Formula	Symmetry	System	Theory	Remark	Result
gaseous Pt(CO)3(PH3)⁺	-	doublet, cation of: tricarbonyl(phosphine)platinum	ωB97X-D3(BJ)	-	center-to-ligand d_min(Pt–C) 1.989 angstrom; longest center-to-ligand Pt–C distance 2.029 angstrom; d(Pt–P) 2.347 angstrom; smallest carbon–platinum–carbon angle 95 deg; largest carbon–platinum–carbon bond angle 152 deg; minimum C-Pt-P angle 93 deg
gas-phase reaction IrBr3 + SiH4 → IrHBr2 + SiH3Br	-	-	ωB97M-V//PBE0-D3(BJ)	not checked against measurements; a ground state's spin is unsure	ΔH_rxn at 298 K -80.5 kJ/mol; reaction Gibbs energy, Δ_rG, at T = 298 K and p = 1 bar -85 kJ/mol; reaction Gibbs energy, Δ_rG, at T = 500 K and p = 1 bar -90 kJ/mol; reaction Gibbs energy, Δ_rG, at T = 700 K and p = 1 bar -95 kJ/mol
a-HfO2 (6.7 OH/nm²)	-	reaction O-H* + Ru(EtCp)2 → O-Ru(EtCp)* + EtCpH (Ru(EtCp)2 = bis(ethylcyclopentadienyl)ruthenium) at a full inhibitor layer of acetic acid (bound by AcOH + OH* → C2H3O2* + H2O; 6.7 per nm²), less one molecule per cell,, 1.19 nm² supercell	r2SCAN+rVV10	a surface atom is drawn up, over an unknown barrier; an unconfirmed saddle; one patch of a glass that a learned potential made	reacting H···C separation at the transition state 1.30 angstrom; reacting Ru···O separation at the transition state 2.14 angstrom; reacting O···H separation at the transition state 1.30 angstrom; shortest of the 5 reacting Ru–C distances at the transition state 2.17 angstrom; longest reacting Ru–C bond distance in the transition-state structure, of 5 2.99 angstrom
bixbyite indium oxide	Ia-3	Fe interstitial, charge state +3, 5 unpaired electrons, free-carrier scattering neglected, defect concentration 1 × 10²⁰ cm⁻³	PBEsol (partly with r2SCAN force constants) + T-matrix and Boltzmann transport	the same calculation in r2SCAN missed its lab check on dopants that give free carriers; the defect's scattering is probably a little low; leaves out scattering by the defect's spin or reorientation; rough, as an atom is too loosely held to be harmonic	reduction in lattice thermal conductivity at 300 K 54 %; 1/κ_defective − 1/κ_pristine at 300 K 92 m K/kW
amorphous Al2O3 bearing 7.2 fluorine atoms per square nanometer	-	surface O atom (bonded to Al, and to B of the adsorbate; 0.3 Å above the adsorbate-free surface's top heavy atom) beside reacted BCl3 (split into BCl2 (on O) and Cl (on Al)), adsorbed at an areal density of 0.90/nm²	r2SCAN+rVV10	one small patch, and a learned potential made the glass; the surface is metastable, as it has a lower form; other products may be lower	d(O–Al) 1.72 angstrom; d(O–B_ads) 1.31 angstrom
intermediate in the aqueous cleavage of the Si-O bond of Si(OSi(OH)3)2F-OSi(OH)3 (a cluster model of SiO2) by F⁻	-	3 further explicit waters, etchant at 1 mol/L, associative path; at this point: adduct	B3LYP-D4/C-PCM	-	internuclear distance of the scissile Si–O bond to the leaving group 1.651 angstrom
gas-phase ion-pair formation e⁻ + SnMe(CF3) → Sn(CF3)⁺ + CH3⁻ + e⁻	-	-	r2SCAN-D4//ωB97X-D3(BJ)	not checked against measurements	reaction threshold energy from thermochemistry at 0 K 10.16 eV
diamond cubic Si	Fd-3m	In on Si's site next to a vacancy of Si, charge -2, spin 1/2, about C2h symmetry, nucleus: Si with 4 Si at 2.35 to 2.37 Å, 2.35 Å from the atom with the most spin, mean of 4 alike	PBEsol on HSE06 geometries	the isotropic part lacks core polarization	²⁹Si Fermi contact term 0.54 MHz; b(²⁹Si) (A∥ = a + 2b) -2.12 MHz
an isolated pair of neutral Al and W atoms	-	lowest electronic state found, classical scattering by the repulsive part of the potential, by centre-of-mass energy	scalar-relativistic CCSD(T)	not checked against measurements	σ_m at 100 eV 3.92 Å²; σ_m at 300 eV 2.37 Å²
amorphous InGaZnO4 (cooled at 270 K/ps)	-	In atom (neighbours O at 2.01, 2.06, 2.14, 2.26, 2.36 and 2.51 Å; nearest metal Ga at 3.01 Å; 5.23 Å from the defect) at an O vacancy (charge +1; the missing O was bonded to 2 Ga and 1 Zn; nearest metals Ga at 1.8 Å, Ga at 2.0 Å, Zn at 2.5 Å, Zn at 3.1 Å and In at 3.3 Å)	r2SCAN	not checked against measurements; a learned potential made the glass; this method's Ga and In couplings were 30 to 70% too small in two measured radicals; the isotropic part lacks core polarization; this form is never the stable one in HSE06	¹¹⁵In Fermi contact hyperfine coupling 39.2 MHz; ¹¹⁵In hyperfine coupling tensor principal component (smallest in magnitude) 38.2 MHz; ¹¹⁵In hyperfine coupling tensor principal component (intermediate in magnitude) 38.5 MHz; largest-magnitude principal value of the ¹¹⁵In hyperfine tensor 40.9 MHz
TiN (100), bare	-	reaction C5H13O2Si* + H2 → C5H14O2Si + H* at a full inhibitor layer of trimethoxy(propyl)silane (bound by Si(nPr)(OMe)3 → SiC5H13O2* + CH3O*; 1.7 per nm²), 1.78 nm² supercell	optB88-vdW//r2SCAN+rVV10	r2SCAN+rVV10 missed its lab check on layers' densities and losses	ΔE, separated reactants → separated products 2.24 eV
polar o-phase (Pca21) ZrO2 (101) film with 8 layers of metal ions and vacuum on both sides	-	polar axis ∥ c, biaxial strain ε = -1.5%, 1 × (OH⁻ on the +P face, H⁺ on the −P face) added per 36 Å² surface cell	HSE06 on r2SCAN+rVV10 geometries	not checked against measurements	E_surf (mean of both faces, relative to the equally strained crystal and free H2O at 0 K) 1.10 J/m^2; energy relative to the bulk monoclinic (P21/c) phase without strain and free H2O at 0 K 388.7 meV per cation; excess energy of the equally strained parent bulk over the zero-strain bulk monoclinic polymorph (P21/c) 78.8 meV per cation
gaseous (3-aminopropyl)triethoxysilane (APTES)	-	C atom (bonded to 2 H and 2 C), molecule in isolation	PBEsol ΔSCF on r2SCAN+rVV10 geometries	-	C 1s photoelectron peak position on a vacuum-referenced binding-energy scale calibrated with one experimental line 290.25 eV; C 1s core-level shift with respect to C bound to 4 H atoms in gaseous CH4 -0.59 eV
gaseous MnOBr⁻	-	sextet, anion of: bromooxomanganese	ωB97X-D3(BJ)	-	harmonic vibrational frequency of mode 1 of 4 (ascending order) 108 cm^-1; harmonic vibrational frequency of mode 2 of 4 (ascending order) 110 cm^-1; harmonic vibrational frequency of mode 3 of 4 (ascending order) 231 cm^-1; harmonic vibrational frequency of mode 4 of 4 (ascending order) 830 cm^-1
methylated a-SiO2 slab modeling SiOCH, bearing 2.8 Si-CH3 groups and 1.4 OH groups per nm²	-	inhibitor layer of ethanol (bound by EtOH → C2H5O* + H*, opening a bond of the surface), 1.45 nm² supercell	ωB97M-V//r2SCAN+rVV10	r2SCAN+rVV10 missed its lab check on layers' densities and losses; one patch of a glass that a learned potential made; sensitive to the site; the slab may have a lower form; this layer may not form	incremental reaction energy per molecule from 0 to 0.7 molecules per nm² -1.29 eV; incremental reaction energy per molecule from 0.7 to 1.4 molecules per nm² -0.96 eV; incremental reaction energy per molecule from 1.4 to 2.1 molecules per nm² -0.55 eV; incremental reaction energy per molecule from 2.1 to 2.8 molecules per nm² -0.63 eV; incremental reaction energy per molecule from 2.8 to 3.4 molecules per nm² -0.72 eV; incremental reaction energy per molecule from 3.4 to 4.1 molecules per nm² -0.31 eV
yttrium copper arsenide (YCuAs2)	P4/nmm	r2SCAN-optimized geometry	HSE06 + Boltzmann transport with a constant mean free path	not checked against measurements	relative resistivity change in a transverse magnetic field (orbital effect, averaged over three axes, B times mean free path of 100 T nm) 1.2 %; relative resistivity change in a transverse magnetic field (orbital effect, averaged over three axes, B times mean free path of 1000 T nm) 51 %; longitudinal orbital magnetoresistance Δρ/ρ at Bℓ = 100 T nm, averaged over three axes 0.45 %; longitudinal orbital magnetoresistance Δρ/ρ at Bℓ = 1000 T nm, averaged over three axes 6.0 %